Computed values

DFT-HSE06 run on Y-Zr-Ga compound YZr2Ga, (110)-cut slab, roughly 8 angstroms thick, using the ordered phase's crystallographic axes, outermost zirconium atoms replaced by titanium finished: total magnetic moment per atom = 0.2 Bohr magnetons per atom
DFT (LDA) run on chromium gallium antimonide (CrGa2Sb2) [Ibam], (010) surface, t_film = 11.7 Å finished: total magnetic moment per atom = 0.4 Bohr magnetons per atom
DFT-HSE06 run on lanthanum samarium nitride (LaSm3N4) [Pm-3m] finished: total magnetic moment per atom = 1.9 Bohr magnetons per atom
DFT-HSE06 run on strontium molybdenum tungsten oxide (Sr4MoWO8) [Cmmm] finished: total magnetic moment per atom = 0.1 Bohr magnetons per atom
DFT-HSE06 run on Mn2Co2SiGe [P-6m2], (11-20) surface, 7.9 Å film finished: total magnetic moment per atom = 1.6 Bohr magnetons per atom
DFT-r2SCAN run on Nb2Cu3Al [P63/mmc], (10-10) surface, 12.8 Å film finished: total magnetic moment per atom = 0.2 Bohr magnetons per atom
DFT-r2SCAN run on palladium nickel fluoride (PdNiF6) [R-3], (10-10) surface, t_film = 4.3 Å (remark: doubtful) finished: total magnetic moment per atom = 0.4 Bohr magnetons per atom
DFT (LDA) run on iridium manganese telluride (Ir2MnTe6), (010)-cut slab, around 8 Å in thickness, indices relative to the ordered structure's axes finished: total magnetic moment per atom = 0.3 Bohr magnetons per atom